r²SCAN+rVV10 run on CsSmMnSe3 (Cmcm) finished: conduction-band effective mass = 2.40 m_0